Calculations on the reaction P=O + NH3 → P(NH2)-OH of one molecule with one P=O bond in phosphorus-doped oxide (PSG) with 1 P per 8 Si (Si$_{32}$P$_4$O$_{74}$ cell) (at one 1.45 Å bond picked for a low transition state, with the attacked P bonded to 4 O, and the double bond's O to 1 P, with the molecule beside it, before it reacts) with r²SCAN+rVV10 (remark: the glass is a bond-switching model; other bonds change too) yield a Bader charge on the attacked P atom of 3.78 e, a double-bond O Bader charge of -1.48 e, a net Bader charge on the reacting molecule's N of -1.37 e and an AIM charge on the hydrogen atom being transferred of 0.45 e.